Q: What does r2SCAN+rVV10 give for Mg4InPSe4 [Pmc21]?
A: The volume is 26.0 Å³ per atom.